According to LAK on r2SCAN geometries, an O atom (neighbours Ga at 1.82 Å (which has 4 O), In at 2.11 Å (5 O), In at 2.12 Å (4 O); 2.46 Å from the defect) at an O vacancy with one H 3.0 Å away (charge 0; as H on metal; the missing O was bonded to 1 In, 1 Ga and 1 Zn; the metals nearest to the vacant site are Zn at 1.7 Å, In at 2.1 Å, Ga at 2.5 Å, Zn at 3.2 Å and Zn at 3.5 Å) in non-crystalline InGaZnO4 formed by cooling at 270 kelvin per picosecond (remark: not checked against measurements; a learned potential made the glass; this form is never the stable one in HSE06) has a ¹⁷O isotropic hyperfine coupling constant of -39.7 MHz, an oxygen-17 principal hyperfine parameter A of smallest magnitude of -29.4 MHz, a ¹⁷O hyperfine tensor eigenvalue of second-largest magnitude of -29.6 MHz and a principal ¹⁷O HFCC (largest in magnitude) of -60.1 MHz.